DFT results

Calculations on InAl2Sc3N6 [Cm] with DFT (PBEsol) yield a mixing energy relative to ScInN2 and ScAlN2 in the Cm structure of 60.75 meV atom⁻¹. With vdW-DF-cx, we obtain for In2AlSc3N6 [Cm] (remark: doubtful: it includes the strain energy of another functional's geometry) a mixing energy relative to ScInN2 and ScAlN2 in the Cm structure of 40.08 meV atom⁻¹.